Calculated properties

When Si(CH3)2(OH)* → Si(CH3)2* + OH* on Ru(0001) is calculated with harmonic transition-state theory on RPBE//rev-vdW-DF2, the log10 of the forward rate constant in s⁻¹ (200 °C) is 4.0, the log10 of the forward rate constant in s⁻¹ (300 °C) is 5.6, the log10 of the forward rate constant in s⁻¹ (400 °C) is 6.7 and the log10 of the backward rate constant in s⁻¹ (300 °C, per site at unit coverages) is 8.6.

When CHCHC(ads) → CHC(ads) + CH(ads) on I-covered Rh(111), initial I coverage 4.0 atoms nm⁻² (slab cell with a surface area of 1.01 nm²) is calculated with harmonic transition-state theory on rev-vdW-DF2 (remark: this method missed its lab check on clean surfaces' barriers), the log10 of the forward rate constant in s⁻¹ (200 °C) is 1.2, the log10 of the forward rate constant in s⁻¹ (300 °C) is 3.4, the log10 of the forward rate constant in s⁻¹ (400 °C) is 4.9 and the log10 of the backward rate constant in s⁻¹ (300 °C, per site at unit coverages) is 5.4.

When cyclo[CCH(O)CH2CH2CCHCH2CH2](ads) + O(ads) → cyclo[CCH(O)CH2CH2CCHCH2CH](ads) + OH(ads) on Ir(111) is calculated with harmonic transition-state theory on r²SCAN+rVV10//rev-vdW-DF2 (remark: the same calculation in rev-vdW-DF2 missed its lab check on barriers), the log10 of the forward rate constant in s⁻¹ (200 °C, per site at unit coverages) is 3.3, the log10 of the forward rate constant in s⁻¹ (300 °C, per site at unit coverages) is 5.0, the log10 of the forward rate constant in s⁻¹ (400 °C, per site at unit coverages) is 6.3 and the log10 of the backward rate constant in s⁻¹ (300 °C, per site at unit coverages) is 1.8.

When the splitting of Ta((CH3)3CNH2)(NH) into Ta(NH) and (CH3)3CNH2 (all species adsorbed) on nitrogen-terminated epsilon-TaN(10-11) is calculated with harmonic transition-state theory on optB88-vdW//rev-vdW-DF2 (remark: the same calculation in rev-vdW-DF2 missed its lab check on barriers; the barrier may be far too high, as the path may not begin at the reactant's lowest pose), the log10 of the forward rate constant in s⁻¹ (200 °C) is -1.2, the log10 of the forward rate constant in s⁻¹ (300 °C) is 1.4, the log10 of the forward rate constant in s⁻¹ (400 °C) is 3.3 and the log10 of the backward rate constant in s⁻¹ (300 °C, per site at unit coverages) is -0.6.

When the reaction MoHCp(CO)3* → MoCp(CO)3* + H* on Mo(110) is calculated with harmonic transition-state theory on r²SCAN+rVV10//rev-vdW-DF2 (remark: the same calculation in rev-vdW-DF2 missed its lab check on barriers; it probably has a faster way to split), the log10 of the forward rate constant in s⁻¹ (200 °C) is 13.0, the log10 of the forward rate constant in s⁻¹ (300 °C) is 13.1, the log10 of the forward rate constant in s⁻¹ (400 °C) is 13.1, the log10 of the backward rate constant in s⁻¹ (300 °C, per site at unit coverages) is 2.7 and the log10 of the reaction probability per collision from the gas (300 °C) is 0.0.

When the splitting of adsorbed SiCl into chlorine and silicon adatoms on the PtSi(011) face terminated by its silicon layer (axes chosen so that b < a < c) is calculated with harmonic transition-state theory on RPBE//rev-vdW-DF2, the log10 of the forward rate constant in s⁻¹ (200 °C) is 7.8, the log10 of the forward rate constant in s⁻¹ (300 °C) is 8.6, the log10 of the forward rate constant in s⁻¹ (400 °C) is 9.2 and the log10 of the backward rate constant in s⁻¹ (300 °C, per site at unit coverages) is 5.4.

When Ti(NH2)(HI)I* dissociation into Ti(NH2)I* and HI* on the N/Ti-terminated TiN(100) surface is calculated with harmonic transition-state theory on optB88-vdW//rev-vdW-DF2 (remark: the same calculation in rev-vdW-DF2 missed its lab check on barriers), the log10 of the forward rate constant in s⁻¹ (200 °C) is 11.2, the log10 of the forward rate constant in s⁻¹ (300 °C) is 11.7, the log10 of the forward rate constant in s⁻¹ (400 °C) is 11.9 and the log10 of the backward rate constant in s⁻¹ (300 °C, per site at unit coverages) is 13.1.

When the surface reaction cyclo[CCCH2CHCHCHCHCH](a) → CH2CHCHCHCHCHCC(a) on the Cu(111) facet is calculated with harmonic transition-state theory on optB88-vdW//rev-vdW-DF2 (remark: the same calculation in rev-vdW-DF2 missed its lab check on barriers), the log10 of the forward rate constant in s⁻¹ (200 °C) is 7.1, the log10 of the forward rate constant in s⁻¹ (300 °C) is 8.3, the log10 of the forward rate constant in s⁻¹ (400 °C) is 9.2 and the log10 of the backward rate constant in s⁻¹ (300 °C) is 7.2.